Task: estimate the HISS result for Ca₆S₅Se (C2/m) (at 2 GPa).
Answer: calculated Eg (direct) 4.388 eV

Task: estimate the PBEsol result for Sr₃S₂Se (P3̄m1) (remark: without LO-TO splitting).
Answer: highest-frequency Γ mode without LO–TO splitting 254 cm-1

Task: estimate the SevenNet-0 (machine-learned potential) result for NiPt₃Al₈ (Pm3̄m).
Answer: ΔHf -0.82 eV atom⁻¹

Task: estimate the r2SCAN result for HfZrSiP (R3m).
Answer: electronic DOS in a window of about ±0.2 eV centered on the Fermi energy 0.625 states/eV per atom, average vF 3.099 10⁵ m/s, direction-averaged Drude plasma frequency 3.025 eV, in-plane Drude plasma frequency 3.237 eV, c-axis Drude plasma frequency 2.547 eV and direction-averaged ρλ 17.32 10⁻¹⁶ Ω m²

Q: What does BEEF-vdW give for xenotime-type LuPO₄ (at 8 GPa)?
A: The calculated Eg (direct) is 6.420 eV.
As measured, LuPO4 (I41/amd) at ambient pressure has a band gap of 8.27 eV (approximate).

Task: estimate the HSE06 result for MgZrAg (P63/mmc) (remark: without LO-TO splitting).
Answer: highest-frequency Γ mode without LO–TO splitting 259 cm-1

Q: What does rVV10 give for W3Rh5 (Amm2)?
A: The cell volume per atom is 15.0 Å³ per atom.

Task: estimate the DSH result for Ba₃CaO₄ (Cmmm).
Answer: calculated energy band gap 4.56 eV

Task: estimate the PBEsol on HSE06 bands+SOC result for α-NaFeO2-type SrHfN₂ (remark: doubtful).
Answer: isotropic average of the electron mobility at T = 300 K 307.8 cm²/Vs, basal-plane electron mobility at 300 K 310.8 cm²/Vs, c-axis electron mobility μn (300 K) 301.7 cm²/Vs, average electron mobility μe parallel to the strain plane at 300 K 310.8 cm²/Vs, μn (300 K, normal to strain plane) 301.7 cm²/Vs and directionally averaged hole mobility at 300 K 149.0 cm²/Vs

Q: What does PBEsol give for Pt₂Cu₂AsPS₄ (Cm) (at 4 GPa) (remark: without LO-TO splitting)?
A: The highest-frequency Γ mode without LO–TO splitting is 449 cm-1.

Q: What does HISS+SOC give for BeAg₂TiSe₄ (I4̄)?
A: The cell volume per atom is 23.3 Å³ per atom.

Q: What does r2SCAN give for InAl6Sb3As4 (C2/m)?
A: The cell volume per atom is 21.1 Å³ per atom.